compound; case; functional; new B-C bond length in the product [Å]; new C-Si bond length in the product [Å]
otherwise H-terminated 4H-SiC(0001) with bilayer steps; "reaction B(CH3)3(g) → B(CH3)2* + CH3* (dissociative adsorption; B(CH3)2 goes to the C atom and CH3 to the Si atom) at an atom of a step's edge and the lower terrace's nearest (bare C and bare Si), surface supercell of 2.62 nm²"; r2SCAN+rVV10; 1.62; 1.87